{"compound": "gaseous RuI2(CO)", "system": "name: carbonyldiiodoruthenium", "method": "ωB97M-V//ωB97X-D3(BJ)", "I 5p character of the orbital vacated on vertical ionization [%]": 67, "Ru 4d character of the orbital vacated on vertical ionization [%]": 29, "root-mean-square orbital radius r_rms of the electron removed by vertical ionization [Å]": 2.5}
{"compound": "diffusion of subsurface F toward the Si-terminated TaSi2(10-12) surface", "system": "1.0 F atoms/nm², from the lowest-energy site at a depth of 2.15–4.3 Å to the lowest-energy site within 2.15 Å below the surface", "method": "BEEF-vdW + harmonic transition-state theory on rescaled rev-vdW-DF2 geometries and vibrations", "remark": "not checked against measurements; a host atom moved far off its site; the saddle leads to a state with a displaced host atom", "lg(k/s⁻¹) at 200 °C": 5.3, "lg(k/s⁻¹) at 300 °C": 6.6, "lg(k/s⁻¹) at 400 °C": 7.5}
{"compound": "amorphous silicon nitride with 20 at.% incorporated H (SiN:H, simulated as Si44N62H26)", "system": "reaction Si-N + CH3OH → Si-OCH3 + H-N of one molecule with one Si-N bond, cleavage of one typical 1.74 Å bond between the attacked Si (bonded to 1 H, 3 N) and N (bonded to 3 Si, at 111° and 126° to the cleaved bond)", "method": "r2SCAN on r2SCAN+rVV10 geometries", "remark": "the same calculation in r2SCAN+rVV10 missed its lab check on reaction energies; the glass is a bond-switching model; the attacked bond doesn't fully break", "energy change on reaction, starting from the free gas and the gas-free glass (negative when favoured) [eV]": 2.57}
{"compound": "α-cristobalite SiO2(101) with 4.9 single silanols per nm²", "system": "band of the Hf-O stretch of OH bonded to Hf (one mode per cell) at the reacting site after the step Hf-O-H* + SiH3(NiPr2) → Hf-O-SiH3* + HNiPr2 (earlier: HfCl4 binds at O-H and loses Cl as HCl, then H2O replaces the grafted group's Cl with OH, releasing HCl (three times)), 1.6 nm² cell", "method": "DFT (PBEsol)", "remark": "not checked against measurements; the product may have lower forms; less sure, as it couples to atoms that were held; rough, from few k-points", "sum of the two in-plane components of the infrared intensity per cell [km/mol]": 230}
{"compound": "TiAlN2", "space_group": "I41/amd", "system": "Mn diffusing by the vacancy mechanism, ordered-alloy cell, substitutional defect at N as a complex with a N monovacancy", "method": "PBEsol on r2SCAN geometries", "remark": "the same calculation in r2SCAN missed its lab check; a lower path may be missing; diffusion in real samples may be far faster", "activation energy for diffusion including the vacancy formation energy relative to N2 [eV]": 6.17}
{"compound": "reaction CCCHCHCC* → CHCHCC* + C2* on Si/Ti-terminated C54-TiSi2(131) (axes a < b < c)", "method": "harmonic transition-state theory on optB88-vdW//rev-vdW-DF2", "remark": "the same calculation in rev-vdW-DF2 missed its lab check on barriers; the saddle has no imaginary mode on a rigid slab; a much lower path may exist; the saddle is mainly another motion than the bond's breaking", "log10 of the forward rate constant in s⁻¹ at 200 °C": -4.5, "log10 of the forward rate constant in s⁻¹ at 300 °C": -1.3, "log10 of the forward rate constant in s⁻¹ at 400 °C": 0.9, "log₁₀(k_−1/s⁻¹), reverse step, per site with θ = 1 for each reacting adsorbate, T = 300 °C": -1.1}
{"compound": "Σ29 (423)[11-2] symmetric tilt grain boundary in fluorite CoSi2", "method": "PBEsol + Landauer transport", "remark": "the same calculation in r2SCAN missed its lab check on pure metals' clean boundaries", "specific resistance [fΩ m²]": 1.74, "electron reflection coefficient R (mean) [%]": 58.8, "Landauer conductance per unit cross-sectional area [×10¹⁵ S/m²]": 0.3384}
{"compound": "an O vacancy near the interface of Si4O5N2 on Si(001)", "system": "4.8 Å into the amorphous Si4O5N2 from interface 2, at a site bonded to 2 Si, Fermi level at the VBM of Si, against O2 molecules", "method": "HISS", "remark": "one site in one model; not checked against measurements", "formation energy of the 0 charge state [eV]": 6.02}
{"compound": "amorphous WO3 with 4.1 OH per nm² (a model of tungsten's native oxide)", "system": "reaction [C4H12NSi]H* + HfCl4 → [C4H12NSi]HfCl3* + HCl at a full inhibitor layer of bis(dimethylamino)dimethylsilane (bound by SiMe2(NMe2)2 + 2 H* → SiC4H13N* + C2H7N; 2.0 per nm²), 1.46 nm² cell, gas at 10 Pa", "method": "transition-state theory on ωB97M-V//r2SCAN+rVV10", "remark": "not checked against measurements; from a constrained structure, not a true saddle; one patch of a glass that a learned potential made; other bonds change too; the products lie above the transition state; the reference layer relaxed to a lower form; with estimated vibrations", "kB T² d ln k/dT for the reaction from the adsorbed state at 250 °C [eV]": 1.36, "log10 of the forward rate constant from the adsorbed state (s⁻¹) at 250 °C": 0.0, "base-10 logarithm of the reactive sticking coefficient, 250 °C": -5.3}
{"compound": "the gas-phase dissociative ionization e⁻ + HfCp(OMe)3 → Hf(OMe)3⁺ + Cp + 2 e⁻", "method": "r2SCAN-D4//ωB97X-D3(BJ)", "remark": "not checked against measurements", "thermochemical onset at 0 K [eV]": 9.96}
{"compound": "c-Si", "system": "O_{i}-Pt_{Si} complex, charge +1, spin 1/2, about Cs symmetry, nucleus: Pt with 4 Si at 2.33 to 2.37 Å, part of the defect and with the most spin", "method": "PBEsol on HSE06 geometries", "remark": "transition-metal guests' couplings missed their lab check; probably depends on the cell's size; much of the isotropic part may be the PAW potential's error; the orbital term is left out, and may be large", "isotropic ¹⁹⁵Pt hyperfine coupling constant A_iso [MHz]": -102}
{"compound": "SrHfO3 crystallized in a perovskite lattice", "system": "(111) film at 0% biaxial strain, space group Pnma, pseudocubic axes a ≤ b ≤ c", "method": "DFT (PBEsol)", "remark": "the same calculation in r2SCAN+rVV10 missed its lab check; r2SCAN+rVV10 missed a lab check of how strain shifts anatase's soft mode", "soft phonon frequency for polarization along a [cm-1]": 123, "frequency of the b-polarised soft phonon [cm-1]": 131, "soft-mode wavenumber along c [cm-1]": 131, "relative weight of the soft mode in the phonon part of the permittivity (E ∥ a)": 0.26, "Δε_soft/ε_ion along b": 0.12, "relative contribution of the soft mode to the lattice dielectric constant along c": 0.12}